crystal; space group; case; expt.; theory; result
D023 MnPd3; I4/mmm; spins alternating (001) planes; -; PBE; calculated energy gap 0.00 eV
YAgMg; #189; on the lattice of YAgGe; -; r2SCAN; bulk modulus B_0 90 GPa
Mg2CdZn3O6; #146; +2.4% uniaxial strain along [0001], other dimensions held; -; PET-OMat-S (machine-learned potential); lowest q = 0 optical phonon frequency ν_opt (minus sign if imaginary) 85.35 cm⁻¹
SnPtS4; P2/m; +1% biaxial strain in the (100) plane, other dimensions held; -; PBE+D3(BJ); calculated energy gap 0.68 eV
B31 rhodium germanide; -; +2.4% uniaxial strain along [100], other dimensions held; -; r2SCAN; "mean nearest-neighbor separation 2.492 angstrom; distance from germanium to the closest atom in its first coordination shell 2.492 angstrom; distance from germanium to the furthest atom in its first coordination sphere 2.920 angstrom"
rock-salt zinc oxide; #225; -; density = 6.91 g/cm³ (rock salt), a = 4.275 Å (rocksalt, powder, 298 K, quenched to 1 bar, X-ray diffraction); PBE+D3(BJ); "ρ 6.788 g/cm3; mean nearest-neighbor separation 2.151 angstrom; unit-cell edge length a 4.302 angstrom; minimum nearest-neighbour distance for Zn 2.151 angstrom"
GeSiO4; #4; +3% uniaxial strain along [100]; -; PBEsol; "hole eff. mass (directional harmonic avg.) 2.774 m_e; E_strain 1.541 meV/atom; σ (uniaxial, tension positive) 1.481 GPa"
W3RuN4; #156; -; -; PET-OMat-S (machine-learned potential); lowest q = 0 optical phonon frequency ν_opt (minus sign if imaginary) 42.77 cm⁻¹